{"compound": "TiSnS2Se2", "space_group": "No. 44", "system": "Sb_Ti center, 1/6 substitution", "method": "r²SCAN+rVV10", "substitution energy [eV]": 3.33}
{"compound": "LiBaSb", "space_group": "P63/mmc", "system": "Zn substituting for Li, 1 in 8", "method": "DFT (r2SCAN)", "substitution energy [eV]": 1.38}
{"compound": "Nb2Pd", "space_group": "No. 69", "system": "W_Nb center, 1/18 substitution", "method": "PET-OMat-S (machine-learned potential)", "substitution energy [eV]": 0.41}
{"compound": "La4Ti3O12", "space_group": "No. 148", "system": "Au_Ti center (site 1 of 2), 1/6 substitution", "method": "hybrid DFT (HSE06)", "substitution energy [eV]": 11.75}
{"compound": "Ge2SbS3", "space_group": "No. 2", "system": "Te_Sb center, 1/6 substitution", "method": "PET-MAD-S 1.6 (machine-learned potential)", "remark": "doubtful: it includes the strain energy of another functional's geometry", "substitution energy [eV]": 0.55}
{"compound": "tantalum(V) oxide", "space_group": "No. 65", "system": "Y_Ta center, 1/8 substitution", "method": "TM", "substitution energy [eV]": 2.81}
{"compound": "Zr2Sn3S5Se5", "space_group": "No. 156", "system": "P_S center (site 3 of 5), 1/15 substitution", "method": "r²SCAN+D3(BJ)-ATM", "substitution energy [eV]": 2.91}
{"compound": "ordered Ba0.5Ca0.5AgAs", "space_group": "No. 164", "system": "Au_Ag center, 1/8 substitution", "method": "MACE-MPA-0 (machine-learned potential)", "substitution energy [eV]": -0.33}
{"compound": "Mg2CdHgTe4", "space_group": "I-4", "system": "I substituting for Te, 1 in 16", "method": "DFT (r2SCAN)", "remark": "doubtful: it includes the strain energy of another functional's geometry", "substitution energy [eV]": 0.52}
{"compound": "Pd2In3", "space_group": "No. 164", "system": "Pt_Pd center, 1/12 substitution", "method": "hybrid DFT (HSE06)", "substitution energy [eV]": -0.02}
{"compound": "layered lithium niobite", "system": "Na_Li center, 1/8 substitution", "method": "DFT (PBEsol)", "substitution energy [eV]": 1.05}
{"compound": "Z-phase NbCrN", "system": "W_Cr center, 1/8 substitution", "method": "r²SCAN+rVV10", "substitution energy [eV]": -0.01}
{"compound": "Pt5Ni3Ge7Si", "space_group": "No. 6", "system": "Al_Ge center (site 7 of 7), 1/21 substitution", "method": "r²SCAN+rVV10", "substitution energy [eV]": -0.85}
{"compound": "Au4Cu", "space_group": "I4/mmm", "system": "In substituting for Au (next to 8 Au and 4 Cu), 1 in 20", "method": "PET-OMAD-S (machine-learned potential)", "substitution energy [eV]": -0.29}
{"compound": "Ga4Al3As4Sb3", "space_group": "No. 1", "system": "Ge_As center (site 3 of 4), 1/8 substitution", "method": "r²SCAN+D3(BJ)+SOC", "remark": "doubtful: it includes the strain energy of another functional's geometry", "substitution energy [eV]": 1.30}
{"compound": "YCd2SbO6", "space_group": "No. 146", "system": "Sn_Sb center, 1/4 substitution", "method": "hybrid DFT (HSE06)", "substitution energy [eV]": 2.44}
{"compound": "K2LiBO3", "space_group": "No. 1", "system": "N_O center (site 3 of 3), 1/18 substitution", "method": "SevenNet-0 (machine-learned potential)", "substitution energy [eV]": 4.92}
{"compound": "Ta3B2", "space_group": "No. 127", "system": "Sb_Ta center (12-fold site), 1/18 substitution", "method": "OFR2", "remark": "doubtful: it includes the strain energy of another functional's geometry", "substitution energy [eV]": 3.12}
{"compound": "Ti5NbC3", "space_group": "No. 12", "system": "Hf_Ti center (site 2 of 4), 1/20 substitution", "method": "DFT (PBEsol)", "substitution energy [eV]": 0.24}
{"compound": "AgBiSBr2", "space_group": "No. 63", "system": "As_S center, 1/6 substitution", "method": "DFT (LDA)", "remark": "doubtful: it includes the strain energy of another functional's geometry", "substitution energy [eV]": 1.32}
{"compound": "ordered In0.2Ga0.8P0.4Sb0.6", "space_group": "No. 8", "system": "As_Sb center (next to 2 Ga and 2 In), 1/9 substitution", "method": "DFT (r2SCAN)", "substitution energy [eV]": -0.49}
{"compound": "AuInSn", "space_group": "Cm", "system": "Pb substituting for In (site 2 of 4), 1 in 12", "method": "PET-OMAD-S (machine-learned potential)", "substitution energy [eV]": 0.38}
{"compound": "MAX-phase Ti2GaC", "system": "Sc_Ti center, 1/16 substitution", "method": "DFT (PBEsol)", "substitution energy [eV]": 0.66}
{"compound": "NaCN4H3O", "space_group": "No. 51", "system": "B_C center, 1/4 substitution", "method": "rev-vdW-DF2", "substitution energy [eV]": 1.15}